First-principles data

- Ba2SrPt7B2 in #12, B(i) (q = 0) defect, pure-element reservoirs, 36-atom supercell: MACE-MPA-0 (machine-learned potential) defect formation energy 0.59 eV
- SrMg2Au4Al in #166, V(Mg) (q = 0) defect, pure-element reservoirs, 32-atom supercell: PET-OMat-S (machine-learned potential) defect formation energy 1.30 eV
- BaLaCuS2Se in #63, Se(S) (q = 0) defect, pure-element reservoirs, 36-atom supercell: HSE06 (remark: doubtful: it includes the strain energy of another functional's geometry) defect formation energy 0.17 eV
- ordered HfS1.5Se0.5 in #6, Se(i) (q = 0) defect, pure-element reservoirs, 24-atom supercell: r2SCAN+D3(BJ) defect formation energy 2.09 eV
- Cd2Hg4STe5 in #156, V(Te) (q = 0) defect (site 1 of 5), pure-element reservoirs, 36-atom supercell: TM (remark: doubtful: it includes the strain energy of another functional's geometry) defect formation energy 1.21 eV
- SrCu4As2 in #136, As(i) (q = 0) defect, pure-element reservoirs, 28-atom supercell: PBEsol defect formation energy 2.41 eV
- Ca2AgGa3Al4 in #115, Ca(i) (q = 0) defect, pure-element reservoirs, 30-atom supercell: HSE06 (remark: doubtful: it includes the strain energy of another functional's geometry) defect formation energy 3.15 eV
- Rb2Sn2O3 in #166, V(Sn) (q = 0) defect, pure-element reservoirs, 28-atom supercell: SevenNet-l3i5 (machine-learned potential) defect formation energy 2.38 eV
- RaCdSbF in #129, V(F) (q = 0) defect, pure-element reservoirs, 32-atom supercell: r²SCAN defect formation energy 6.18 eV
- Pt7Ni5 in #10, Ni(Pt) (q = 0) defect (next to 7 Ni and 5 Pt), 24-atom supercell, Pt-rich conditions: r²SCAN defect formation energy 0.39 eV
- AuNiBi2 in #164, Au(Ni) (q = 0) defect, pure-element reservoirs, 36-atom supercell: PBEsol (remark: doubtful) defect formation energy 0.09 eV
- PdZn7 in #225, Pd(Zn) (q = 0) defect (next to 2 Pd and 10 Zn), 32-atom supercell, Pd-rich conditions: HSE06 (remark: doubtful: it includes the strain energy of another functional's geometry) defect formation energy -1.98 eV